Simulation summary

Crystal & System & Method & Remark & Arrhenius activation energy of desorption of the gaseous product (250 °C) [eV] & Log10 of the prefactor of desorption of the gaseous product in s⁻¹ (250 °C) & Log10 of the rate constant of desorption of the gaseous product in s⁻¹ (250 °C) \\
\hline
α-cristobalite SiO2(101) with 4.9 NH2 per nm² & reaction N-H* + MoCl5 → N-MoCl4* + HCl, 1.63 nm² cell, gas at 10 Pa & transition-state theory on r²SCAN+rVV10 & not checked against measurements; the adsorbed by-product has given its proton to another atom; the slab has a lower form; the surface is metastable, as it has a lower form & 0.76 & 16.6 & 9.3 \\